First-principles data

We ran DFT-r2SCAN on an O atom (bonded to 3 In and 1 Zn; 3.07 Å from the defect) at an O vacancy holding two H (charge 0; as two H on metals; the missing O was bonded to 2 In and 2 Zn; nearest metals Zn at 1.8 Å, Zn at 2.0 Å, In at 2.2 Å, Ga at 3.4 Å and Ga at 3.5 Å) in melt-quenched amorphous InGaZnO4 (quench rate 270 K/ps) (remark: not checked against measurements; a learned potential made the glass; includes a lasting rearrangement of the glass; with the core hole its sign may differ) and found that its initial-state O 1s core-level shift (CLS) from the mean O binding energy in the defect-free film is 0.10 eV and its initial-state O 1s core-level binding energy shift relative to the same atom in the defect-free structure is -0.08 eV.